With DFT-HSE06, we obtain for YRhPdZn in F-43m a calculated band gap E$_g$ of 0.00 eV.

Calculations on tetragonal Co-Ni compound CoNi$_2$ in I4/mmm with DFT-HSE06 yield a calculated band gap E$_g$ of 0.00 eV.

Calculations on tetragonal diplatinum silicide in I4/mmm (+2.4% biaxial strain in (100), no Poisson relaxation) with DFT-r2SCAN yield a lowest zone-center optical phonon frequency (negative if imaginary) of 117.1 cm^-1.

With PBEsol+D3(BJ), we obtain for cubic K-Na-Bi compound KNa$_2$Bi in Fm-3m a calculated band gap E$_g$ of 0.21 eV.

With HSE06+BSE, we obtain for rhombohedral cadmium cyanamide in R-3m a lowest direct exciton binding energy of 0.414 eV and a n(589 nm) with excitonic effects of 2.134.

With PET-MAD-S 1.6 (machine-learned potential), we obtain for orthorhombic Ba-Pd-Bi compound BaPdBi$_2$ in Cmcm a volume per atom of 31.1 Å³ per atom.

Calculations on V3Mo3Sn2 in R32 with MACE-MPA-0 (machine-learned potential) yield a bulk elastic modulus of 174 GPa.

With DFT-r2SCAN, we obtain for KScS2 in P-3m1 an E$_{form}$ of -2.03 eV per atom.

Calculations on LiAg3I4 in I-42m (+1% biaxial strain in the (001) plane) with HISS+SOC yield a calculated minimum direct band gap of 3.185 eV.

With r2SCAN+D4+SOC, we obtain for Cu2ZnSiS2Te2 in C2 a calculated band gap E$_g$ of 1.08 eV.

With Stillinger-Weber (force field), we obtain for monoclinic CdHg$_3$Se$_2$STe in Cm a Voigt–Reuss–Hill shear modulus of 20.90 GPa, a VRH Young's modulus of 55.34 GPa, a largest normal-mode wavenumber at the simulation cell's Brillouin-zone center of 330.3 cm^-1, a mixing enthalpy with respect to R3m CdHg$_3$Se$_3$Te and R3m CdHg$_3$S$_3$Te of 1.171 meV per atom, a Poisson's ratio (Voigt–Reuss–Hill average) of 0.324 and a longitudinal sound velocity v$_l$ (polycrystalline) of 3.273 km s⁻¹.

With DFT-r2SCAN, we obtain for tetragonal Ti-Nb-Ru compound TiNb$_2$Ru$_3$ in P4/mmm an electronic density of states near the Fermi level (within about 0.2 eV) of 0.929 states/eV per atom.

With mBJ, we obtain for tetragonal CaCu$_2$SiS$_4$ in I-42m a harmonic mean of the directional hole effective masses of 1.183 mₑ.

With DFT-HSE06, we obtain for orthorhombic aluminium niobate in Cmmm ((100) in-plane biaxial strain of -1%) a calculated band gap E$_g$ of 2.99 eV.

Calculations on orthorhombic Hf-Nb compound HfNb$_2$ in Cmmm with PET-MAD-S 1.6 (machine-learned potential) yield a volume per atom of 19.5 Å³ per atom.

Calculations on La2Ni3Sn in P-6m2 with DFT-PBEsol yield a bulk elastic modulus of 86 GPa.

With WC, we obtain for trigonal potassium sodium zinc arsenide (KNaZn$_2$As$_2$) in P-3m1 (cell parameters taken from KNaZn$_2$P$_2$) a calculated band gap E$_g$ of 0.65 eV.

Calculations on full-Heusler MnFe$_2$Si (uniaxial strain ε = +0.75% along [001]) with DFT-r2SCAN yield a total magnetic moment per atom of 0.75 μ_B/atom. Experiment gives unstrained MnFe2Si (L2_1, Fm-3m) a saturation moment per atom of 0.44 μB.

With r2SCAN+D3(BJ), we obtain for MgPb2I6 in C2/m a harmonic mean of the directional hole effective masses of 0.714 mₑ.

With r2SCAN+D3(BJ), we obtain for monoclinic Bi$_7$SbSe$_{12}$ in Pm an E$_{form}$ of -0.41 eV per atom.

Calculations on cubic cobalt gallium germanide (Co$_2$GaGe) in Fm-3m with DFT-HSE06 yield a total magnetic moment per atom of 0.46 μ_B/atom.

Calculations on InAl5P3N3 in P3m1 with PET-MAD-S 1.6 (machine-learned potential) yield a C44 of 46.10 GPa, a Poisson's ratio (Voigt–Reuss–Hill average) of 0.288, a theoretical Vickers hardness (H$_v$, empirical model) of 8.196 GPa, a longitudinal sound velocity v$_l$ (polycrystalline) of 7.374 km s⁻¹, a transverse sound velocity v$_t$ of the polycrystalline aggregate of 4.026 km s⁻¹ and a θ$_D$ from the mean sound velocity of 531.7 K.

With DFT-r2SCAN, we obtain for rhombohedral palladium nickel germanide (PdNi$_2$Ge$_4$) in R-3m (remark: without LO-TO splitting) a highest phonon wavenumber at q = 0 (without LO–TO splitting) of 265 cm^-1.

With PET-OMat-S+D3(BJ) (machine-learned potential), we obtain for monoclinic Sb$_3$ScSe$_2$S$_2$Te$_2$ in Cm a Voigt–Reuss–Hill shear modulus of 21.94 GPa, a VRH Young's modulus of 55.50 GPa and a Poisson's ratio (Voigt–Reuss–Hill average) of 0.265.

Calculations on Na2AgAuF8 in Fmmm with r2SCAN+D3(BJ) yield a volume per atom of 13.2 Å³ per atom.

With DFT-HSE06, we obtain for orthorhombic CN in Pnnm (+2.4% biaxial strain in (010), no Poisson relaxation) (remark: doubtful: the cell may not be fully relaxed) a calculated minimum direct band gap of 5.447 eV.

With GAM, we obtain for monoclinic Cd$_2$Sn$_2$AsSb$_3$ in C2 (remark: without LO-TO splitting) a highest phonon wavenumber at q = 0 (without LO–TO splitting) of 180 cm^-1.

With DFT-r2SCAN, we obtain for tetragonal cesium rubidium potassium sulfide (CsRb$_2$KS$_2$) in P-4m2 (uniaxial strain ε = +2.4% along [100]) an E(ε) − E(0) of 1.174 meV per atom and a σ (uniaxial, tension positive) of 0.401 GPa.

Calculations on tetragonal GaAl$_2$P$_2$Sb in I-4m2 with DFT-PBEsol yield a calculated band gap E$_g$ of 0.92 eV.

Calculations on tetragonal Ru-Co-Pt-Ni compound Ru$_2$Co$_2$PtNi in P4/mmm with DFT (LDA) (remark: doubtful: it includes the strain energy of another functional's geometry) yield an E$_{form}$ of 0.28 eV per atom.

Calculations on cubic V$_4$SiSe$_8$ in F-43m with DFT-r2SCAN yield an E$_{form}$ of -0.82 eV per atom.

With HSEsol+SOC, we obtain for Ta6AgPd3 in Amm2 (on the lattice of Ta6AgAu3) a calculated band gap E$_g$ of 0.00 eV.